At the DFT-r2SCAN level, the (110) surface of FePtCu [Imm2] (8.6 Å film) shows a density of states within about 0.2 eV of the Fermi energy of 0.590 states/eV per atom, a near-EF spin polarization of -42.06 % and a highest spin magnetic moment among all atomic sites of 3.343 μB.